Computed values

- bond cleavage in gaseous PCl$_2$(SH)⁻ yielding PCl(SH)⁻ and a neutral Cl atom: ωB97M-V//ωB97X-D3(BJ) (remark: not checked against measurements) ΔE$_{diss}$(0 K) 2.89 eV
- the gas-phase dissociation EtOH⁺ → CH3CHOH + H⁺, parent molecule: ethanol: ωB97M-V//ωB97X-D3(BJ) (remark: not checked against measurements) ΔE$_{diss}$(0 K) 7.25 eV
- reaction CHBrI$_2$⁺(g, rearranged) → CHI$_2$(g) + Br⁺(g): ωB97M-V//ωB97X-D3(BJ) (remark: not checked against measurements) ΔE$_{diss}$(0 K) 5.00 eV
- bond cleavage in gaseous MoF$_5$Cl⁻ yielding MoF$_5$⁻ and a neutral Cl atom: ωB97M-V//ωB97X-D3(BJ) (remark: not checked against measurements) ΔE$_{diss}$(0 K) 3.01 eV
- bond cleavage in gaseous GaCl(OH)$_2$⁻ yielding Ga(OH)$_2$⁻ and a neutral Cl atom: ωB97M-V//ωB97X-D3(BJ) (remark: not checked against measurements) ΔE$_{diss}$(0 K) 3.24 eV
- gas-phase dissociation W(tBu)Cl5⁺ (rearranged) → W(tBu)Cl4 + Cl⁺: ωB97M-V//ωB97X-D3(BJ) (remark: not checked against measurements) ΔE$_{diss}$(0 K) 8.10 eV
- SiOCl(OH)⁺ → O⁺ + SiCl(OH) in the gas phase: ωB97M-V//ωB97X-D3(BJ) (remark: not checked against measurements) ΔE$_{diss}$(0 K) 8.72 eV
- the gas-phase dissociation SnCpCl3⁻ → SnCl3⁻ + Cp: ωB97M-V//ωB97X-D3(BJ) (remark: not checked against measurements) ΔE$_{diss}$(0 K) 0.13 eV
- reaction IrF(CO)$_3$⁺(g) → Ir(CO)$_3$⁺(g) + F(g): ωB97M-V//ωB97X-D3(BJ) (remark: not checked against measurements) ΔE$_{diss}$(0 K) 3.36 eV
- gas-phase dissociation GaH2Ph⁺ → GaHPh⁺ + H: ωB97M-V//ωB97X-D3(BJ) (remark: not checked against measurements) ΔE$_{diss}$(0 K) 0.80 eV
- gas-phase dissociation SbO(OH)2⁺ (rearranged) → SbO(OH)⁺ + OH: ωB97M-V//ωB97X-D3(BJ) (remark: not checked against measurements) ΔE$_{diss}$(0 K) 2.44 eV
- gas-phase dissociation W(NH3)⁻ (in loosely held pieces) → W⁻ + NH3: ωB97M-V//ωB97X-D3(BJ) (remark: not checked against measurements) ΔE$_{diss}$(0 K) 0.23 eV
- gas-phase dissociation GeMeF2⁺ → GeF2 + CH3⁺: ωB97M-V//ωB97X-D3(BJ) (remark: not checked against measurements) ΔE$_{diss}$(0 K) 2.43 eV
- the gas-phase dissociation H2S2⁻ → HSS + H⁻, parent molecule: disulfane: ωB97M-V//ωB97X-D3(BJ) (remark: not checked against measurements) ΔE$_{diss}$(0 K) 3.00 eV
- the gas-phase dissociation SnH3(NH2)⁻ → SnH3⁻ + NH2: ωB97M-V//ωB97X-D3(BJ) (remark: not checked against measurements; the ion is at best metastable) ΔE$_{diss}$(0 K) 0.93 eV
- gas-phase dissociation Ir(acac)(CO)2⁻ → Ir(CO)2 + acac⁻, acac: acetylacetonato: ωB97M-V//ωB97X-D3(BJ) (remark: not checked against measurements) ΔE$_{diss}$(0 K) 2.09 eV
- the gas-phase dissociation SiF(NMe2)2⁺ → Si(NMe2)2⁺ + F: ωB97M-V//ωB97X-D3(BJ) (remark: not checked against measurements) ΔE$_{diss}$(0 K) 6.35 eV
- gas-phase fragmentation of the SnCl(NH$_2$)$_2$⁻ anion to Cl⁻ and neutral Sn(NH$_2$)$_2$: ωB97M-V//ωB97X-D3(BJ) (remark: not checked against measurements) ΔE$_{diss}$(0 K) 1.26 eV
- CaBr$_2$⁺ → Br⁺ + CaBr in the gas phase: ωB97M-V//ωB97X-D3(BJ) (remark: not checked against measurements) ΔE$_{diss}$(0 K) 6.92 eV
- gas-phase dissociation SnMe2(tBu)⁻ → SnMe(tBu) + CH3⁻: ωB97M-V//ωB97X-D3(BJ) (remark: not checked against measurements) ΔE$_{diss}$(0 K) 3.37 eV
- gas-phase dissociation isoprene⁺ → CH3C(CH2)CHCH⁺ (rearranged) + H, parent molecule: 2-methyl-1,3-butadiene: ωB97M-V//ωB97X-D3(BJ) (remark: not checked against measurements) ΔE$_{diss}$(0 K) 2.88 eV
- the gas-phase dissociation GaMeCl2⁻ → GaCl2⁻ + CH3: ωB97M-V//ωB97X-D3(BJ) (remark: not checked against measurements) ΔE$_{diss}$(0 K) 1.23 eV
- reaction ReOBr⁺(g) → ReO⁺(g) + Br(g): ωB97M-V//ωB97X-D3(BJ) (remark: not checked against measurements; a ground state's spin is unsure) ΔE$_{diss}$(0 K) 3.69 eV
- the gas-phase dissociation CuCl(OH)⁺ → Cu(OH)⁺ + Cl: ωB97M-V//ωB97X-D3(BJ) (remark: not checked against measurements; unsure, as CCSD(T) disagrees; a ground state's spin is unsure) ΔE$_{diss}$(0 K) 1.60 eV